First-principles data

At the DD-r2SCANH with spin-orbit coupling level, strontium hydride iodide (P4/nmm) shows a DD-r²SCANH E_g(min. direct) − E_g(fundamental) of 0.08 eV.
According to DD-r2SCANH with spin-orbit coupling, Na2Ca3AgAs3 (Amm2) has a DD-r²SCANH E_g(min. direct) − E_g(fundamental) of 0.00 eV.
At the DD-r2SCANH with spin-orbit coupling level, Na5O4Y (Immm) shows a DD-r²SCANH E_g(min. direct) − E_g(fundamental) of 0.00 eV.
According to DD-r2SCANH with spin-orbit coupling, CuPbS3Sc (Cmcm) has a DD-r²SCANH E_g(min. direct) − E_g(fundamental) of 0.50 eV.
According to DD-r2SCANH with spin-orbit coupling, barium metaniobate (R3m) has a DD-r²SCANH E_g(min. direct) − E_g(fundamental) of 0.05 eV.
According to DD-r2SCANH with spin-orbit coupling, HgTiO3 (R3c) has a DD-r²SCANH E_g(min. direct) − E_g(fundamental) of 0.00 eV.
At the DD-r2SCANH with spin-orbit coupling level, HfK2P2 (Ibam) shows a DD-r²SCANH E_g(min. direct) − E_g(fundamental) of 0.00 eV.
At the DD-r2SCANH with spin-orbit coupling level, cesium dibromoiodide (Pnma) shows a DD-r²SCANH E_g(min. direct) − E_g(fundamental) of 0.01 eV.